Task: estimate the r²SCAN result for a triclinic LaAlI$_6$(010) slab [P$\bar{1}$, #2].
Answer: ionisation energy 6.88 eV

Q: What does r²SCAN give for the (31-1) surface of La2YB3O9 [C2/c]?
A: The ionisation energy is 6.01 eV.

Task: estimate the r²SCAN result for the (10-1) surface of Zr2O3Se [P21].
Answer: ionisation energy 5.97 eV

Q: What does r2SCAN+rVV10 give for the (100) surface of KNa3Ge12P12 [P4/m]?
A: The ionisation energy is 3.39 eV.

Q: What does r2SCAN+rVV10 give for an orthorhombic WMoTe$_4$(010) slab [Pmmn, #59]?
A: The ionisation energy is 4.95 eV.

Q: What does r²SCAN give for a monoclinic ZnBeGeSiN$_4$(010) slab [Pc, #7]?
A: The ionisation energy is 5.71 eV.

Task: estimate the r²SCAN result for a monoclinic ZrSn$_3$O$_8$(20$\bar{1}$) slab [P2/m, #10].
Answer: ionisation energy 7.69 eV

Q: What does r²SCAN give for a tetragonal Ba$_4$La$_2$Cu$_5$TaO$_{14}$(100) slab [P4/mbm, #127]?
A: The ionisation energy is 4.88 eV.

Q: What does r2SCAN+rVV10 give for a tetragonal NaBa$_3$Hf$_3$O$_8$F$_3$(001) slab [P4/nmm, #129]?
A: The ionisation energy is 5.63 eV.

Task: estimate the r²SCAN result for a monoclinic ThZrO$_4$(12$\bar{1}$) slab [C2/c, #15].
Answer: ionisation energy 6.40 eV

Task: estimate the r²SCAN result for the (312) surface of La2BiO2 [Cmce].
Answer: ionisation energy 3.07 eV

Q: What does r2SCAN+D4 give for a trigonal Bi$_2$Te$_3$(0001) slab [P$\bar{3}$m1, #164]?
A: The ionisation energy is 5.63 eV.
When Bi2Te3 (R-3m) is measured, the ionisation energy is 5.3 eV (photoemission threshold).

Task: estimate the r²SCAN result for a monoclinic Ba$_4$WO$_7$(21$\bar{1}$) slab [P2$_1$/c, #14].
Answer: ionisation energy 3.02 eV

Q: What does r²SCAN give for a rhombohedral TlLuO$_2$(0001) slab [R$\bar{3}$m, #166]?
A: The ionisation energy is 4.95 eV.

Task: estimate the r2SCAN+rVV10 result for an orthorhombic TlAsO$_4$(112) slab [Cmcm, #63].
Answer: ionisation energy 7.83 eV

Q: What does r²SCAN give for a spinel MgIn$_2$O$_4$(100) slab [Fd$\bar{3}$m, #227]?
A: The ionisation energy is 5.89 eV.